Calculated properties

VPd2 (Immm) by DFT-PBEsol (remark: without LO-TO splitting) => ω_max(Γ) 232 cm⁻¹